Calculated properties

We ran HSE06-D3(BJ)//r2SCAN+rVV10 on the reaction O-H* + SiH2I2 → O-SiH2I* + HI (first ligand exchange) on α-cristobalite SiO₂(101) terminated by 4.9 non-geminal single silanol groups per nm² (in-plane supercell area 1.63 nm²) (remark: r2SCAN+rVV10 missed its lab check on barriers) and found that its activation barrier (from the adsorbed state) is 0.70 eV, its transition-state energy (relative to the separated reactants) is 0.03 eV, its reverse barrier (from the adsorbed products) is 0.80 eV and its overall barrier (largest rise from any state to a later one, desorption included) is 0.70 eV.

When the reaction PH3(g) → PH2* + H* (dissociative adsorption) at the two atoms of one dimer (bare Si and bare Si) on clean Si(001) 2×1 (in-plane supercell area 2.36 nm²) is calculated with HSE06-D3(BJ)//r2SCAN+rVV10 (remark: r2SCAN+rVV10 missed its lab check on barriers), the activation barrier (from the adsorbed state) is 0.79 eV, the transition-state energy (relative to the separated reactants) is -0.63 eV and the reverse barrier is 1.79 eV.